Simulation summary

| Compound | Case | Theory | Remark | Result |
|---|---|---|---|---|
| amorphous AlOF | ligand transfer F* + HI → I* + HF, which hands I to a top Al atom (originally bonded to 4 F and 2 O), cell area 1.39 nm² | r2SCAN+rVV10 | one site of one small amorphous model; the starting site has a lower form | Bader charge of the reacting F atom at the transition state -0.81 e; Bader charge of the reacting H atom at the transition state 0.62 e; Bader charge of the reacting I atom at the transition state -0.60 e |
| amorphous ZrF4 | ligand transfer F* + SiCl2(CH3)2 → Cl* + SiFCl(CH3)2, which hands Cl to a top Zr atom (originally bonded to 6 F), cell area 1.39 nm² | r2SCAN+rVV10 | one site of one small amorphous model | Bader charge of the reacting F atom at the transition state -0.82 e; Bader charge of the reacting Zr atom at the transition state 2.85 e; Bader charge of the reacting Si atom at the transition state 2.93 e; Bader charge of the reacting Cl atom at the transition state -0.62 e |